First-principles data

V_O with 2 added H near the a-Al2O3/a-InGaZnO4 interface, 0.2 Å into the amorphous InGaZnO4 from interface 1 by HISS (remark: one site in one model; shallow levels aren't counted; the passivant doesn't stay bonded at the defect; its depth differs with its charge) => most stable defect charge state with the Fermi energy at the amorphous InGaZnO4 valence-band edge 4 e, charge state of lowest formation energy at the conduction band minimum of amorphous InGaZnO4 2 e
an O vacancy with added H near the interface of amorphous SiO2 on amorphous InGaZnO4 (model 2), 3.4 Å into the amorphous InGaZnO4 from interface 2 by HSE06 (remark: one site in one model; shallow levels aren't counted; the passivant doesn't stay bonded at the defect; includes a wider rearrangement of the stack; its depth differs with its charge) => most stable defect charge state with the Fermi energy at the amorphous InGaZnO4 valence-band edge 3 e, charge state of lowest formation energy at the conduction band minimum of amorphous InGaZnO4 1 e